Calculated properties

Task: estimate the GGA-PBEsol result for the band of the O-H stretch of hydrogen-bonded OH bonded to Si (one mode per cell) at the reacting site after the step O-H* + O-MoOCl3* → (O)2MoOCl2* + HCl (earlier: MoOCl4 binds at O-H and loses Cl as HCl) on a-SiO2 terminated by OH at an areal density of 4.1 nm⁻² (1.5 nm² cell) (remark: not checked against measurements; one small patch, and a learned potential made the glass; another conformer than in r2SCAN+rVV10; the product may have lower forms; rough, from few k-points).
Answer: infrared intensity per cell, sum of the two in-plane polarizations 2800 km/mol